formula	space group	functional	result
K4As2Se5	P2_1/c, No. 14	r²SCAN+rVV10	nearest neighbours (As–Se) 2.33 Å; nearest neighbours (K–Se) 3.21 Å
V3Cr3Mn2	Pmmm, No. 47	DFT (r2SCAN)	nearest neighbours (Cr–Cr) 2.56 Å; nearest neighbours (V–Cr) 2.56 Å; nearest neighbours (V–Mn) 2.56 Å
NaMg2AlF8	Cmmm, No. 65	DFT (r2SCAN)	nearest neighbours (Al–F) 1.79 Å; nearest neighbours (Mg–F) 1.96 Å; nearest neighbours (Na–F) 2.10 Å
Sr3NbAs4	Pnma, No. 62	r²SCAN+rVV10	nearest neighbours (Nb–As) 2.40 Å; nearest neighbours (Sr–As) 3.05 Å
BaPb2SnBr8	P2/m, No. 10	r²SCAN+rVV10	nearest neighbours (Sn–Br) 2.95 Å; nearest neighbours (Pb–Br) 3.01 Å; nearest neighbours (Ba–Br) 3.19 Å
BaAu6Sn4	P-6, No. 174	DFT (r2SCAN)	nearest neighbours (Au–Sn) 2.68 Å; nearest neighbours (Ba–Au) 3.53 Å
YTa2Co9	R-3m, No. 166	DFT (r2SCAN)	nearest neighbours (Co–Co) 2.37 Å; nearest neighbours (Y–Co) 2.78 Å; nearest neighbours (Ta–Co) 2.79 Å
Ti2Ru3Ge	Cmmm, No. 65	DFT (r2SCAN)	nearest neighbours (Ti–Ru) 2.61 Å; nearest neighbours (Ru–Ge) 2.63 Å
SrRhSn	C2/m, No. 12	DFT (r2SCAN)	nearest neighbours (Rh–Sn) 2.61 Å; nearest neighbours (Sr–Rh) 2.91 Å
glaserite-type K3NaMo2O8	P-3m1, No. 164	DFT (r2SCAN)	nearest neighbours (Mo–O) 1.76 Å; nearest neighbours (Na–O) 2.37 Å; nearest neighbours (K–O) 2.53 Å
YAu3	Pm-3n	DFT (r2SCAN)	nearest neighbours (Au–Au) 2.71 Å; nearest neighbours (Y–Au) 3.03 Å
Y6SbP3S2	C2/m	DFT (r2SCAN)	nearest neighbours (Y–P) 2.75 Å; nearest neighbours (Y–S) 2.84 Å; nearest neighbours (Y–Sb) 2.97 Å
Ba2ZnP2	Cmc2_1, No. 36	r²SCAN+rVV10	nearest neighbours (Zn–P) 2.39 Å; nearest neighbours (Ba–P) 3.20 Å
C30H16Cl2CuN4O4	P-1, No. 2	r²SCAN+rVV10	nearest neighbours (H–C) 1.08 Å; nearest neighbours (C–O) 1.22 Å; nearest neighbours (N–C) 1.29 Å; nearest neighbours (C–C) 1.38 Å; nearest neighbours (N–Cu) 2.05 Å; nearest neighbours (Cu–Cl) 2.26 Å
NpPd2Au3	Imm2, No. 44	DFT (r2SCAN)	nearest neighbours (Au–Au) 2.70 Å; nearest neighbours (Pd–Au) 2.70 Å; nearest neighbours (Np–Pd) 3.15 Å
Nb2CrMn5B2	P4/mbm	DFT (r2SCAN)	nearest neighbours (Mn–B) 2.17 Å; nearest neighbours (Cr–Mn) 2.51 Å; nearest neighbours (Nb–B) 2.52 Å